| Crystal | Space group | Case | Theory | Remark | Result |
|---|---|---|---|---|---|
| 2H-molybdenum disulfide | - | Cl-Ti pair (Cl_S–Ti_Mo), 2H polytype, at the measured lattice, charge -1, atom: Ti with 5 S at 2.39 to 2.40 Å and 1 Cl at 2.47 Å, part of the defect | HSE06 ΔSCF on r2SCAN geometries | such values missed their lab check, which had only other elements | Ti 2p XPS chemical shift vs. Ti on the Mo site (q = -2) 0.64 eV |
| β-phase Si3N4 (0001) surface with areal densities of 6.0 NH2/nm² and 6.0 NH/nm² | - | band of the rock of NH2 bonded to Hf (one mode per cell) at the reacting site after the step N-HfCl(NH2)2* + NH3 → N-Hf(NH2)3* + HCl (earlier: HfCl4 binds at N-H and loses Cl as HCl, then NH3 replaces the grafted group's Cl with NH2, releasing HCl (twice)), 1.5 nm² cell | r2SCAN+rVV10 | the product may have lower forms; less sure, as it couples to atoms that were held | relative contribution of the named vibration to the band 59 % |
| In-Ga-Zn oxide (amorphous, 4:1:1 metal atomic ratio) | - | O atom (bonded to 3 In and 1 Zn; 3.07 Å from the defect) at an O vacancy with one H 4.1 Å away (charge -1; as H on metal; the missing O was bonded to 3 In and 1 Ga; the metals nearest to the vacant site are In at 1.6 Å, In at 1.7 Å, In at 2.5 Å, In at 3.3 Å and In at 3.4 Å) | HSE06 on r2SCAN geometries | such values missed their lab check; a learned potential made the glass; it may ionize in a larger cell; metals trap two of the electrons, and in HSE06 such forms are almost never as stable as charge +1 | C_Q(¹⁷O) 3.81 MHz |
| acid dissociation [Ce(C4H5O6)(H2O)6]²⁺ ⇌ [Ce(C4H4O6)(H2O)6]⁺ + H⁺ in water | - | ligand, in any protonation state: L-tartrate | PBE0-D3(BJ)/SMD//B3LYP-D4 with 12 explicit outer waters | the same calculation in ωB97M-V/SMD missed its lab check; the method's mean absolute error on like measurements is 2.2 log units | acidity constant pK_a at 25 °C 4.5 |
| bare α-Al2O3(0001) | - | recoil ejection of O from the surface, kick 50° from the outward normal at a random open azimuth to the O atom, which has 3 O-Al bonds to the surface and lies 0.14 Å below the highest atom, 1.37 nm² cell at 0 K, one trajectory after a recoil of 15.08 eV | r2SCAN molecular dynamics | - | normal translational energy E_n of O at time 6.21 fs 5.68 eV; normal translational energy E_n of O at time 12.51 fs 4.77 eV; normal translational energy E_n of O at time 19.26 fs 4.09 eV; normal translational energy E_n of O at time 26.87 fs 3.70 eV; normal translational energy E_n of O at time 35.14 fs 3.12 eV; normal translational energy E_n of O at time 42.84 fs 2.68 eV |
| α-Ga2O3 (R-3c) doped with Mo on 3.12% of the Ga sites (1.3×10²¹ cm⁻³) | - | periodic array of neutral dopants, at the undoped r2SCAN lattice, no spin-orbit coupling | HSE06 on r2SCAN geometries | not checked against measurements | Mo d-band center (majority spin, in the conduction band) relative to the valence band maximum 8.12 eV; onset of the majority-spin Mo d-derived states in the conduction band above the VBM 8.03 eV; majority-spin Mo d CB resonance, upper edge above E_v 8.20 eV; fractional occupation of the majority-spin Mo d level in the CB 0.0 %; Mo weight of the majority-spin Mo d level in the conduction band 34 % |
| zinc blende AlN with Ga on 12.5% of the cation sites and Lu on 12.5% of the cation sites | - | stress-free, one quasi-random Al36Ga6Lu6N48 cell | r2SCAN+rVV10 | - | average Bader charge of Al 2.49 e; average Bader charge of Lu 1.91 e; average Bader charge of Ga 1.61 e; average Bader charge of N -2.31 e |
| TiO2 | P42/mnm | rutile-type structure, in tension along [110], other stresses relaxed | r²SCAN | past the first instability in r2SCAN | min. Ti-O distance at max. stress (neighbors defined at zero strain) 1.9 Å; largest separation of initially neighbouring titanium and oxygen atoms at the highest stress reached 2.36 Å |
| CH3CH(ads) → CH3(ads) + CH(ads) on Mo/Si-terminated t-MoSi2(110) | - | - | rev-vdW-DF2 | - | C–C distance at the transition state (breaking bond) 2.04 Å; magnitude of the TS imaginary frequency with the slab atoms held fixed 567 1/cm; total net Bader charge of the adsorbed species in the TS geometry -1.53 e; zero-point vibrational energy correction to the forward reaction barrier -0.05 eV |
| hydroxylated α-cristobalite SiO2(101) (single silanols, 4.9 OH/nm²) | - | band of the Si-O stretch of OH bonded to Si (mixed with the wag of SiH2 bonded to N and O; the lower in wavenumber of 2 such; 2 modes per cell) at the reacting site after the step O-SiMe3* + SiH2(NEt2)2 → O-SiH2(NEt2)* + SiMe3(NEt2) (earlier: SiMe3(NMe2) binds at O-H and loses NMe2 as HNMe2), 1.6 nm² cell | GGA-PBEsol | not checked against measurements; the product may have lower forms | infrared intensity I_⊥ (per cell, field perpendicular to the surface plane) 73 km/mol |
| gas-phase dissociative ionization e⁻ + Pt(MeCp)HMe2 → Pt(MeCp)HMe + CH3⁺ + 2 e⁻ | - | - | ωB97M-V//ωB97X-D3(BJ) | not checked against measurements | thermodynamic threshold energy at 0 K 12.06 eV |
| H-decorated Σ5 (210)[001] symmetric tilt GB in face-centred cubic Al | - | 1.12 solute atoms per nm² | RPBE | the same calculation in r2SCAN missed its lab check | ΔE_seg of the lowest-energy segregation site vs. the most stable bulk Al site (negative = favourable) -0.29 eV |
| Re(0001) clean surface | - | reaction SiH2Cl2 → SiH2Cl* + Cl* (dissociative adsorption), 1.05 nm² cell | rev-vdW-DF2//r2SCAN+rVV10 | r2SCAN+rVV10 missed its lab check on barriers; a lower path may exist | activation barrier from the adsorbed state 0.33 eV; apparent barrier referenced to separated reactants -2.21 eV; reverse activation energy 0.84 eV |
| CuAu-I ordered InGaAs2 | P-4m2 | Re on Ga's site, net spin 1 μB at charge +1 and 0 μB at charge 0 | r²SCAN | one charge would lose its carrier to a band; such energies were too low in their lab check | Franck-Condon photoionization energy for electron release from charge 0 0.06 eV; vertical photoluminescence energy for hole capture at charge 0 0.24 eV |
| polar orthorhombic (Pca21) Hf0.5Zr0.5O2 with Al on 6.25% of the cation sites and Ta on 6.25% of the cation sites | - | (001) film at -2% biaxial strain, one quasi-random Hf14Zr14Al2Ta2O64 cell, uniform polarization reversal with oxygen crossing the cation planes, through Pbcm | r2SCAN+rVV10 | - | mean anion–cation relative displacement 0.720 Å; effective charge of an anion over its travel -1.97 e |
| SiF2–NH linkage (Si–N) in the cyclic silicon nitride cluster SiF2NH(SiH2NH)3 cleaved by HF together with H3O⁺ in aqueous solution | - | 3 further explicit waters, etchant at 1 mol/L, its parts already together, an alternative to the lowest path found, associative path | r2SCAN-D4/SMD//B3LYP-D4 | this method missed its lab check; ωB97M-V's Si-N barriers are far below those from measured etch rates | Gibbs energy of activation at 25 °C taken as the largest increase from the reactants or any preceding minimum 51.0 kJ/mol |
| dissociation of adsorbed NbBr5 into adsorbed NbBr4 and Br on the H-covered, Si-terminated NbSi2(10-12) surface (9.8 H nm⁻²) | - | 1.53 nm² cell | optB88-vdW//rev-vdW-DF2 | the same calculation in rev-vdW-DF2 missed its lab check on clean surfaces' barriers; the surface itself rearranges; the layer rearranges into a higher form than its reference, and a lower one may exist; it may split as it lands | forward barrier E_a,fwd, referenced to the adsorbed reactant 0.12 eV |
| amorphous In-Ga-Zn oxide (In:Ga:Zn = 3:1:2) | - | O atom (bonded to 4 In; 2.79 Å from the defect) at an O vacancy holding two H (charge 0; as two H on metals; the missing O was bonded to 4 In; nearest metals In at 2.1 Å, In at 2.2 Å, In at 2.5 Å, In at 2.5 Å and Ga at 3.6 Å) | r²SCAN | not checked against measurements; a learned potential made the glass; with the core hole its sign may differ | ΔE_B(O 1s, initial state) with respect to the pristine-film O average 0.22 eV; initial-state O 1s core-level binding energy shift relative to the same atom in the defect-free structure 0.39 eV |
| the aqueous oxidation of the Si-Si bond of SiF2-Si on an edge of a ten-atom cage cut from silicon and capped with H, as on a (100) face (a cluster model of silicon) by H2O2 with NH3 | - | 3 further explicit waters, etchant at 1 mol/L, its parts already together, an alternative to the lowest path found, multistep oxidation | LC-ωPBE-D3(BJ)/SMD//B3LYP-D4 | this method missed its lab check | Gibbs energy of activation at 25 °C taken as the largest increase from the reactants or any preceding minimum 39.1 kJ/mol |
| ScAl | #221 | He at an interstitial site (He_i), under 1 bar of He, if no compound forms | RPBE on rescaled r2SCAN geometries | not checked against measurements | log10 of the equilibrium concentration of dissolved He in atoms per host atom at 100 °C -47.1; log10 of the equilibrium concentration of dissolved He in atoms per host atom at 400 °C -28.8; log10 of the equilibrium concentration of dissolved He in atoms per host atom at 800 °C -20.3 |
| interstitial O in the Si4O5N2/Si(001) interface region | - | 0.5 Å into the amorphous Si4O5N2 from interface 1, bonded to 2 Si at charge 0 | HISS | one site in one model; shallow levels aren't counted; the defect moves or rebonds away from this site | equilibrium charge state for any Fermi level position in the Si gap 0.00 e |
| CH3CCH* → CH2CCH* + H* on the Si/Ti-terminated C54-TiSi2(131) surface (lattice parameters a < b < c) | - | - | harmonic transition-state theory on optB88-vdW//rev-vdW-DF2 | the same calculation in rev-vdW-DF2 missed its lab check on barriers | log₁₀ of the forward rate constant k_f (s⁻¹) at 200 °C 5.6; log₁₀ of the forward rate constant k_f (s⁻¹) at 300 °C 6.8; log₁₀ of the forward rate constant k_f (s⁻¹) at 400 °C 7.7; log10(k_rev/s⁻¹) at 300 °C, per site at unit coverages 7.6; base-10 logarithm of the reactive sticking coefficient at 300 °C 0.0 |
| reaction Ir(cyclo[CH2CH2CHCHCH2CHCHCH])(Cp)* → Ir(Cp)* + cyclo[CH2CH2CHCHCH2CHCHCH]* on Ir(100) | - | - | harmonic transition-state theory on optB88-vdW//rev-vdW-DF2 | the same calculation in rev-vdW-DF2 missed its lab check on barriers; an adsorbate's ring lies on the surface, and has nearly left its metal; a much lower path may exist; an earlier saddle may be higher | log₁₀ of the forward rate constant k_f (s⁻¹) at 200 °C -2.0; log₁₀ of the forward rate constant k_f (s⁻¹) at 300 °C 0.6; log₁₀ of the forward rate constant k_f (s⁻¹) at 400 °C 2.5 |
| Ti2AlC | #194 | F_i diffusion, in the fastest direction, within the (001) plane, under 1 bar each of HF and H2, as if the solution stayed dilute and no compound formed | PBEsol + harmonic transition-state theory on rescaled r2SCAN geometries and vibrations | not checked against measurements; one saddle of the network is mostly a move of host atoms, with an assumed prefactor; beyond the dilute limit, so only a formal value | log10 permeability in atoms/(m·s) at 100 °C 7.5 |
| (2×1)-reconstructed diamond(100) surface, each dimer carbon bonded to a single H | - | etch step (*C)2(*CH)CH + HCl(g) → (*C)2CHCl + *CH2 (HCl breaking the C-C dimer bond), 1.01 nm² cell | HSE06-D3(BJ)//r2SCAN+rVV10 with a CCSD(T) cluster correction | r2SCAN+rVV10 missed its lab check on barriers; a higher saddle may lie on the way; the saddle covers only a later part of the step; the saddle covers only part of the step | reverse activation energy 0.79 eV |
| amorphous InGaZnO4 generated with a cooling rate of 3 K/ps | - | Zn atom (neighbours O at 1.96, 2.00, 2.06 and 2.22 Å; H at 1.74 Å; nearest metal In at 2.86 Å; 1.74 Å from the defect) at an O vacancy with one H 2.4 Å away (charge -1; as H on metal; the missing O was bonded to 2 Ga and 1 Zn; the metals nearest to the vacant site are Zn at 1.4 Å, Ga at 1.4 Å, Ga at 2.0 Å, Zn at 3.4 Å and Zn at 3.7 Å) | HSE06 ΔSCF on r2SCAN geometries | not checked against measurements; a learned potential made the glass; it may ionize in a larger cell; metals trap two of the electrons, and in HSE06 such forms are almost never as stable as charge +1; without the cell's charged background, about 0.2 eV higher per unit of positive charge | E_B(Zn 2p) − ⟨E_B(Zn 2p, defect-free film)⟩ -0.49 eV |
| amorphous In-Zn mixed oxide with a molar In-to-Zn ratio of 5:1 | - | Zn atom (bonded to 4 O; to 5 O without the defect; 2.84 Å from the defect) at interstitial H (charge +1; as a hydroxyl; nearest metals In at 2.6 Å, In at 2.6 Å, In at 2.6 Å, In at 2.8 Å and Zn at 2.8 Å) | r²SCAN | not checked against measurements; a learned potential made the glass; includes a lasting rearrangement of the glass; without the cell's charged background, about 0.2 eV higher per unit of positive charge; with the core hole its sign may differ | ΔE_B(Zn 1s, initial state) with respect to the pristine-film Zn average 0.39 eV; initial-state Zn 1s core-level binding energy shift relative to the same atom in the defect-free structure 0.15 eV |
| H diffusion along the coincidence interface of Mo(001) with TiN(001) | - | matched at 8:9 surface cells, rotated by 45°, TiN strained by -0.7% and -0.7% | RPBE | the same calculation in r2SCAN missed its lab check; an idealized interface | substitutional hydrogen energy relative to the most stable hydrogen state there 0.27 eV; energy of interstitial H above the most favourable H configuration there 0.00 eV |
| Ca-doped polar orthorhombic ZrO2 (Pca2₁) with Ca on 6.25% of cation sites and charge-compensating vacancies on 3.12% of O sites | - | clamped to the polar phase's (111) plane at 0% biaxial strain, in its own lowest orientation, one quasi-random Zr30Ca2O62 cell | r2SCAN+rVV10 | the best-oriented polar phase is strongly distorted | volume per cation site 34.21 Å^3; (σ_xx + σ_yy)/2 with z along the plane normal, tensile positive 0.9 GPa |
| C2H4 adsorbed on the Al/Ru-terminated RuAl(110) surface | - | - | detailed balance with unit sticking on optB88-vdW//rev-vdW-DF2 | the same calculation in rev-vdW-DF2 missed its lab check on binding energies | log10 k_des(200 °C) in s⁻¹ 3.5; log10 k_des(300 °C) in s⁻¹ 5.8; log10 k_des(400 °C) in s⁻¹ 7.3 |
| monoclinic hafnium oxide | #14 | Sn-Y pair (Sn_Hf–Y_Hf), in its lowest form at each charge | DD-r2SCAN | the supercell may bias an open shell's anisotropy; not checked against measurements | minimum eigenvalue of the elastic dipole tensor P(q = +1), electron chemical potential at the VBM (positive for a defect that expands the host) 4.0 eV; elastic dipole P_mid (intermediate eigenvalue, positive for outward expansion of the crystal), charge +1, E_F = VBM 16.5 eV; maximum principal elastic dipole, charge +1, E_F − E_VBM = 0 (positive for expansion) 19.8 eV |
| Al in place of Mo at the coincidence heterointerface of tetragonal MoSi2(110) and pure Ti(0001) | - | one solute atom per 0.71 nm², matched at 4:9 surface cells, rotated by 0.1°, Ti strained by 2.8% and 2.5% | GGA-PBEsol | the same calculation in r2SCAN missed its lab check; an idealized interface, with no sites tried inside the Ti; the conductor would break within itself first | Rice-Wang strengthening energy per solute atom (positive = strengthening, negative = embrittling), solute remaining on the MoSi2 surface -0.69 eV |